Calculated properties

compound  symmetry  functional  shear modulus [GPa]  Young's modulus [GPa]
TaTlF₈  No. 2  r²SCAN+rVV10  6  17
Zr3O  P6322  r²SCAN  62  162